DFT results

r2SCAN run on Tl2ZnF4(100) (I4/mmm, No. 139), d_slab = 10.3 Å finished: specific surface energy = 0.36 J m⁻²